Calculated properties

When Ni₆GaTe₂ in I4mm is calculated with r2SCAN meta-GGA, the width of hyperbolic range is 0.00 eV and the mean interband ε2 from 800 to 2500 nm is 49.
We ran r2SCAN meta-GGA on Hf3Ti2Al4 in C2/m and found that its colour CIELAB (L*) is 77, its colour CIELAB (a*) is 1, its colour CIELAB (b*) is -1 and its colour CIELAB (C*) is 1.
When Ba₅RhBi₂ in Pbam is calculated with r²SCAN+rVV10, the plasma frequency is 1.42 eV, the rms Fermi velocity is 3.99 ×10⁵ m/s, the resistivity times mean free path is 99.5 ×10⁻¹⁶ Ω m², the lowest plasma frequency is 0.35 eV, the highest plasma frequency is 2.04 eV and the resistivity times mean free path along best axis is 47.4 ×10⁻¹⁶ Ω m².
We ran r2SCAN meta-GGA on Ca3HfZr2As6 in C2/m and found that its mean interband ε2 from 800 to 2500 nm is 11.
When SrCaPdAg in Amm2 is calculated with r2SCAN meta-GGA, the field gradient Vzz (Sr) is 0.98 ×10²¹ V/m², the field gradient's asymmetry (Sr) is 0.70, the quadrupole coupling size (Sr) is 7.22 MHz, the highest NQR line (Sr) is 1.15 MHz, the field gradient Vzz (Ca) is 0.97 ×10²¹ V/m² and the field gradient's asymmetry (Ca) is 0.78.
We ran r2SCAN meta-GGA on YbGa2Al2 in I4/mmm and found that its absorption of a small sphere in water (400 to 700 nm) is 11 μm²/μm³ and its absorption of a small sphere in water (700 to 1350 nm) is 5.6 μm²/μm³.
We ran r2SCAN meta-GGA on Li₄YPu₃S₈ in R-3m and found that its nearest neighbours (Li–S) is 2.75 Å, its nearest neighbours (Y–S) is 2.75 Å and its nearest neighbours (Pu–S) is 2.78 Å.
We ran r2SCAN meta-GGA on La₂YSn₇ in Cmmm and found that its bulk modulus is 58 GPa.
We ran r²SCAN+rVV10 on Rb₂NpS₄ in I4/mmm and found that its bulk modulus is 34 GPa.
We ran r²SCAN+rVV10 shifted to the HSE06 gap on RbLiHfSe₃ in Cmcm and found that its calculated onset above band gap is 0.09 eV, its onset of direct absorption at 10 per μm is 2.64 eV, its direct absorption at 589 nm is 4.8 per μm and its efficiency of an ideal solar cell 0.5 μm thick by direct absorption is 22.1 %.
We ran r2SCAN meta-GGA on GaSnAsO₆ in P-31c and found that its energy of formation is -1.69 eV per atom.
We ran r²SCAN+SOC on C₂₀H₁₆Cl₂O₄S₂ in P-1 and found that its r2SCAN gap with the coupling is 3.42 eV.